B2GP-PLYP-D3(BJ)//ωB97X-D3(BJ) run on gas-phase dissociative electron attachment e⁻ + Ni(CO)3(NMe3) → Ni(CO)2(NMe3)⁻ + CO (remark: not checked against measurements; the double hybrid and the other functionals disagree; spin-contaminated) finished: thermodynamic energy threshold E_thr at 0 K = 3.63 eV
rev-vdW-DF2//r²SCAN+rVV10 run on Hf(MeCp)2Me(OMe) adsorbed on bare Cu2O(111), coverage 0.81 per nm², reacted: split into HfC13H17O (on O) and CH3 (on Cu), 1 Hf-C bond opened (remark: not checked against measurements; other products may be lower) finished: reactive adsorption energy from the gas (negative if exothermic) = -2.24 eV
rev-vdW-DF2 with HSE06 band edges run on B-tantalum(V) oxide, Agᵢ, using elemental reference phases for the atomic chemical potentials (remark: a lower state may be missing; not checked against measurements) finished: midgap formation energy = 1.70 eV, equilibrium charge state for a mid-gap Fermi level = 1 e
PBEsol (partly with r²SCAN force constants) + T-matrix and Boltzmann transport run on 4H-carborundum, Znᵢ, 4H polytype, +2 charge state, defect concentration 1×10²⁰ cm⁻³, free-carrier scattering neglected (remark: the same calculation in r2SCAN missed its lab check on dopants that give free carriers; the defect's scattering is probably a little low) finished: κ_lat perpendicular to c at 300 K = 168 W/mK, lattice thermal conductivity along the c axis at 300 K = 151 W/mK